DFT results

Task: estimate the PBEsol result for Pd1 Pt1 Si2 (Pmn21) (remark: doubtful: it includes the strain energy of another functional's geometry).
Answer: formation energy -0.68 eV/atom